Formula  Symmetry  System  Theory  Remark  Result
KSrSb  P63/mmc  (10-10) surface, 10.0 Å film  rev-vdW-DF2  -  electron work function 3.68 eV
monoclinic Al4Pt2Cr  C2/m  Al-site Si (Si_Al) (11-fold site), 1 of 24 replaced  MS-B86bl  doubtful  total spin moment ms of the cell 0.119 μB